MoTaS$_{2}$Se$_{2}$ in P3m1, No. 156, neutral V$_\text{S}$ center (next to 3 Ta), supercell size: 24 atoms / vdW-DF-cx (remark: doubtful) / density of states within about 0.4 eV of the Fermi level: 0.332 states/eV per atom